Al-site W at the commensurate RuAl(110)/TiN(111) heterointerface, N-terminated on the TiN side, ground-state solute site, one solute per 1.64 nm² of interface, lattice-matched at 13:21 surface cells with a 11.3° twist, TiN strained by 1.7% and -1.2% by r2SCAN meta-GGA (remark: an idealized interface, with no sites tried inside the TiN) -> solute-to-nearest-Ru distance for the W solute 2.56 Å, solute-to-nearest-Al distance for the W solute 2.94 Å, q_Bader of the W solute 0.91 e, Voronoi volume of the W solute 13.5 Å3
interstitial H near the interface of HfO2 on GaAs(110), 1.7 Å into the amorphous HfO2 from interface 2, the lower (110) face of GaAs against HfO2, bonded to 1 O at charge +1, bonded to 1 Ga + 1 Hf at charge -1 by HSE06 hybrid DFT (remark: one site in one model) -> net spin moment of the cell at charge +1 0.00 μB, d_min of the H atom (bond to O, q = +1) 0.993 Å, atomic charge of H in the intrinsic atomic orbital basis, charge state +1 0.38 e
Ir(Me-amd)(CO)2 adsorbed on Ir(111) precovered with 7.4 O per nm², 1.61 nm² cell, Me-amd: N,N'-dimethylacetamidinate by rev-vdW-DF2 -> shortest Ir(adsorbate)–Ir(surface) bond length 2.78 Å, shortest N-Ir distance (adsorbate N, surface Ir) 2.12 Å, shortest C-Ir distance (adsorbate C, surface Ir) 2.17 Å, Ir–N bond length in the adsorbate 2.09 Å, d_max(C-N) within the adsorbate 1.50 Å, internal C-C bond length of the adsorbate 1.51 Å
amorphous oxide with a metal composition of In:Ga:Zn = 1:1:4, metal with a share of the trapped electrons at an O vacancy (charge 0) by HSE06 ΔSCF on r2SCAN geometries (remark: not checked against measurements; a learned potential made the glass; some sites may ionize in a larger cell) -> In 3d BE shift vs. the defect-free film's In mean (average of 8 In sites) -0.46 eV, ΔEB(In 3d) relative to the In average in the defect-free film (minimum of 8 In sites) -0.99 eV, In 3d chemical shift with respect to the average In 3d binding energy in the defect-free film, highest of 8 sites where that atom is indium 0.21 eV, In 3d binding energy shift scatter (1σ, 8 sites where the selected atom is In) 0.34 eV
HfO2, struck O lattice atom, baddeleyite-type P2_1/c (a < b < c, β = 99°), 3-fold coordinated by Hf, 192 atoms, T = 0 K, PKA direction [0.56 1 0.7], 55° from the direction toward a bonded neighbour, passing 0.8 Å from the O atom 2.7 Å ahead by r2SCAN molecular dynamics -> peak kinetic energy of the most energetic secondary recoil for a primary recoil of 32.6 eV 4.8 eV, peak kinetic energy of the most energetic secondary recoil for a primary recoil of 35.7 eV 5.3 eV
adsorbed Al(acac)(CH3)2 on molybdenum (111), acac: acetylacetonate by detailed balance with unit sticking on RPBE//rev-vdW-DF2 (remark: the same calculation in rev-vdW-DF2 missed its lab check on binding energies) -> log10 of the desorption rate constant in s⁻¹ at 200 °C 7.8, log10 of the desorption rate constant in s⁻¹ at 300 °C 10.0, log10 of the desorption rate constant in s⁻¹ at 400 °C 11.5
CoSi (P213), free-standing 1.1 nm thick (100) film, 20 atomic layers, both faces Co/Si-terminated and cut 0.87 Å above the next Co/Si layer, with 5.2 Cl atoms/nm² adsorbed in an ordered layer on the top face by RPBE on rescaled r2SCAN geometries (remark: functionals differ widely on its moments) -> largest local magnetic moment on any atom 0.17 μB, minimum atomic magnetic moment m_min (negative when opposite to the largest moment) -0.13 μB, signed sum of atomic magnetic moments in the 21-atom cell 0.27 μB
solid Pt(cod)(Me)Br, molecular lattice, space group P212121, primitive-cell Z = 4 by PBE0-D4//rev-vdW-DF2 (remark: the same calculation in rev-vdW-DF2 missed its lab check on differences between like compounds) -> electronic energy change on sublimation (no vibrational terms) 107.5 kJ/mol, enthalpy change on sublimation at 298 K 104.0 kJ/mol, D4 London dispersion contribution to the sublimation energy (no vibrations) 97.0 kJ/mol
surface reaction CH3OH(ads) → CH3(ads) + OH(ads) on CH2CHCH2-covered Ru(0001) (2.9 CH2CHCH2 per nm²), slab area 1.02 × 10⁻¹⁴ cm² per cell by rev-vdW-DF2 (remark: this method missed its lab check on clean surfaces' barriers; the program warned about an electronic state; a lower path, on which other bonds change too, may exist; it binds differently on the clean surface) -> ΔΔE_TS (covered − clean, each vs. gas phase) 0.14 eV
H_i defect in amorphous In-Ga-Zn oxide, cation ratio In:Ga:Zn = 1:2:1, Fermi energy at EC, chemical potential set by ½H2 by r2SCAN meta-GGA (remark: a learned potential made the glass; the activation energy is too high, to judge by measurements) -> standard deviation over samples of the minimum E_form plus long-range migration barrier, charge state +1 0.14 eV
gaseous IrCp(CO)(thf), name: carbonyl(cyclopentadienyl)(tetrahydrofuran)iridium by G0W0@ωB97X-D3(BJ)//ωB97X-D3(BJ) (remark: not checked against measurements) -> ionization energy of occupied level 1, counted from the highest, degenerate levels grouped 6.0 eV, ionization energy of occupied level 2, counted from the highest, degenerate levels grouped 7.1 eV, ionization energy of occupied level 3, counted from the highest, degenerate levels grouped 8.0 eV, ionization energy of occupied level 4, counted from the highest, degenerate levels grouped 8.4 eV, ionization energy of occupied level 5, counted from the highest, degenerate levels grouped 9.4 eV, ionization energy of occupied level 6, counted from the highest, degenerate levels grouped 9.8 eV
wurtzite GaN (P63mc), Mn on Ga's site next to Zn on Ga's site, charge -1, spin 2, about Cs symmetry, nucleus: Ga with 4 N at 1.92 to 1.95 Å, 3.2 Å from the atom with the most spin, mean of 2 alike by HSE06 hybrid DFT (remark: the isotropic part lacks core polarization) -> smallest-magnitude principal value of the ⁶⁹Ga hyperfine tensor 11.0 MHz, ⁶⁹Ga principal hyperfine coupling constant (second largest in magnitude) 12.0 MHz, largest-magnitude principal value of the ⁶⁹Ga hyperfine tensor 14.1 MHz